{"compound": "Hf5Re3Hg3", "space_group": "P4/mmm", "system": "(001) surface", "method": "DFT-r2SCAN", "γ_surf [J/m2]": 0.57}
{"compound": "(010) Sr4Zr4O11 surface", "space_group": "Pm", "method": "DFT-r2SCAN", "remark": "perhaps lowered by a distortion", "γ_surf [J/m2]": 1.14}
{"compound": "(110) Y3InSe6 surface", "space_group": "Cmc21", "method": "r2SCAN+rVV10", "γ_surf [J/m2]": 0.61}
{"compound": "(010) Mn4AlB4 surface", "space_group": "Immm", "method": "DFT-r2SCAN", "γ_surf [J/m2]": 1.93}
{"compound": "CuCo5Se8", "space_group": "F-43m", "system": "(100) surface", "method": "DFT-r2SCAN", "γ_surf [J/m2]": 0.69}
{"compound": "Be2AlSbTe2", "space_group": "Cc", "system": "(010) surface", "method": "r2SCAN+rVV10", "γ_surf [J/m2]": 0.61}
{"compound": "(001) HfMo7 surface", "space_group": "C2/m", "method": "DFT-r2SCAN", "γ_surf [J/m2]": 2.99}
{"compound": "SrSmCuS3", "space_group": "Pnma", "system": "(001) surface", "method": "DFT-r2SCAN", "γ_surf [J/m2]": 0.72}
{"compound": "(20-3) Ca3Sc8In3S16 surface", "space_group": "C2/m", "method": "r2SCAN+rVV10", "γ_surf [J/m2]": 0.53}
{"compound": "(211) In2SnTe surface", "space_group": "I-42d", "method": "DFT-r2SCAN", "γ_surf [J/m2]": 0.41}
{"compound": "(001) Co6Pt2Si surface", "space_group": "Cmcm", "method": "DFT-r2SCAN", "γ_surf [J/m2]": 1.81}
{"compound": "Mg3CdO4", "space_group": "Pmn21", "system": "(210) surface", "method": "DFT-r2SCAN", "γ_surf [J/m2]": 1.31}
{"compound": "B2AsP", "space_group": "Pna21", "system": "(320) surface", "method": "r2SCAN+rVV10", "γ_surf [J/m2]": 1.72}
{"compound": "(10-3) SmEr3S6 surface", "space_group": "P21/m", "method": "DFT-r2SCAN", "γ_surf [J/m2]": 0.79}
{"compound": "(111) Cu3Ga5As2Te6 surface", "space_group": "I-43m", "method": "r2SCAN+rVV10", "remark": "may be polar", "γ_surf [J/m2]": 0.75}
{"compound": "(1-10) HgVO3 surface", "space_group": "P-1", "method": "r2SCAN+rVV10", "γ_surf [J/m2]": 0.55}
{"compound": "(101) In4GeS3 surface", "space_group": "I4/mmm", "method": "DFT-r2SCAN", "γ_surf [J/m2]": 0.46}
{"compound": "(100) RbPb26Se26F surface", "space_group": "Fm-3m", "method": "DFT-r2SCAN", "γ_surf [J/m2]": 0.21}
{"compound": "pyrochlore Pb2Ta2O7", "space_group": "Fd-3m", "system": "(111) surface", "method": "r2SCAN+rVV10", "γ_surf [J/m2]": 0.89}
{"compound": "(411) Sr11P6O2 surface", "space_group": "Ibam", "method": "DFT-r2SCAN", "γ_surf [J/m2]": 0.56}
{"compound": "(131) Rh3In5AlTe surface", "space_group": "Fmm2", "method": "DFT-PBEsol", "γ_surf [J/m2]": 1.09}
{"compound": "(112) Ni3CuZn4 surface", "space_group": "I4/mmm", "system": "spin-unpolarized", "method": "DFT-r2SCAN", "γ_surf [J/m2]": 1.82}
{"compound": "(0001) Ba3Pd2 surface", "space_group": "P63/mmc", "method": "DFT-r2SCAN", "γ_surf [J/m2]": 0.22}
{"compound": "LaYI2Cl4", "space_group": "Amm2", "system": "(001) surface", "method": "DFT-r2SCAN", "γ_surf [J/m2]": 0.04}